Computed values

Q: What does PBE give for a chlorine dopant on a boron site in AlB2-type manganese diboride (on 1 of 16 sublattice sites)?
A: The substitution energy is 5.84 eV.

Q: What does PBEsol give for an arsenic dopant on a selenium site in CaY2Te2Se2 (No. 10) (on 1 of 8 sublattice sites)?
A: The substitution energy is 2.52 eV.

Task: estimate the MACE-MPA-0 (machine-learned potential) result for a silver dopant on a nickel site in CoNi3Si8 (No. 221) (on 1 of 6 sublattice sites).
Answer: substitution energy 3.53 eV

Task: estimate the PET-OMat-S (machine-learned potential) result for a bromine dopant on a sulfur site in dihafnium sulfide (No. 194) (on 1 of 8 sublattice sites).
Answer: substitution energy 2.41 eV

Q: What does optB88-vdW give for Pb substituting for Al (site 2 of 3) in Ga3Al3N5P (P3m1) (1 in 9)?
A: The substitution energy is 5.22 eV.

Q: What does PBEsol give for a zinc dopant on a lithium site (site 1 of 3) in Li2MgSi (No. 215) (on 1 of 16 sublattice sites) (remark: doubtful)?
A: The substitution energy is 0.76 eV.

Task: estimate the r²SCAN result for H substituting for F in LiF (Fm-3m) (1 in 27).
Answer: substitution energy 5.53 eV

Task: estimate the PBE result for a zinc dopant on a gallium site in InGaAl2O6 (No. 146) (on 1 of 4 sublattice sites).
Answer: substitution energy 2.81 eV

Q: What does PBE+D3(BJ) give for a tellurium dopant on a selenium site in Rb5CuSe3 (No. 157) (on 1 of 9 sublattice sites) (remark: doubtful: it includes the strain energy of another functional's geometry)?
A: The substitution energy is 0.43 eV.

Q: What does PBE give for a tellurium dopant on an antimony site in In2AlAs2Sb (No. 156) (at a (0001) biaxial strain of -1.6% (ordered structure's axes), site fraction 1/4) (remark: doubtful: it includes the strain energy of another functional's geometry)?
A: The substitution energy is -0.07 eV.

Q: What does WC give for a magnesium dopant on a cadmium site (site 2 of 3) in Cd3HgZn2S6 (No. 8) (on 1 of 9 sublattice sites) (remark: doubtful: it includes the strain energy of another functional's geometry)?
A: The substitution energy is -1.70 eV.

Q: What does rev-vdW-DF2 give for Bi substituting for Te (next to 3 Sb) in GeSb2Se2Te2 (R3m) (1 in 8)?
A: The substitution energy is 0.31 eV.

Q: What does PET-OMat-S (machine-learned potential) give for Al substituting for Si in Mg2GeSiO6 (R3) (1 in 4)?
A: The substitution energy is 0.71 eV.

Q: What does r²SCAN give for a molybdenum dopant on a titanium site in Ti2Cu (No. 139) (on 1 of 18 sublattice sites)?
A: The substitution energy is 0.92 eV.

Task: estimate the PBE result for a tantalum dopant on a titanium site in TiNbSi4 (No. 5) (on 1 of 5 sublattice sites) (remark: doubtful: it includes the strain energy of another functional's geometry).
Answer: substitution energy 0.88 eV

Task: estimate the r2SCAN+SOC result for a phosphorus dopant on a boron site in Mo3B2 (No. 127) (on 1 of 12 sublattice sites) (remark: doubtful: it includes the strain energy of another functional's geometry).
Answer: substitution energy 0.90 eV

Task: estimate the PBE result for an oxygen dopant on a nitrogen site (site 1 of 4) in alpha-silicon nitride (on 1 of 16 sublattice sites).
Answer: substitution energy 0.72 eV

Task: estimate the LDA result for a chlorine dopant on a bromine site in La3GaBr3 (No. 221) (on 1 of 12 sublattice sites) (remark: doubtful: it includes the strain energy of another functional's geometry).
Answer: substitution energy -0.29 eV

Q: What does LDA give for a tantalum dopant on a niobium site in cubic niobium carbide (on 1 of 16 sublattice sites) (remark: doubtful: it includes the strain energy of another functional's geometry)?
A: The substitution energy is -0.10 eV.

Task: estimate the PBE+D3(BJ) result for a bismuth dopant on a tellurium site in iridium ditelluride (No. 164) (on 1 of 18 sublattice sites).
Answer: substitution energy 0.54 eV

Q: What does PBEsol+D3(BJ) give for a tin dopant on a gallium site in In3GaSe3S (No. 156) (at a (0001) biaxial strain of -1.6% (ordered structure's axes), site fraction 1/4) (remark: doubtful: it includes the strain energy of another functional's geometry)?
A: The substitution energy is 1.23 eV.

Q: What does PBEsol give for Zn substituting for Cd in rock-salt CdS (Fm-3m) (1 in 16)?
A: The substitution energy is 0.13 eV.

Task: estimate the PBEsol result for a tungsten dopant on a rhenium site in cesium hexachlororhenate (No. 225) (on 1 of 4 sublattice sites).
Answer: substitution energy -0.66 eV

Task: estimate the PBE+D3 result for a carbon dopant on a nitrogen site in wurtzite aluminum nitride (No. 186) (on 1 of 18 sublattice sites) (remark: doubtful: it includes the strain energy of another functional's geometry).
Answer: substitution energy 4.81 eV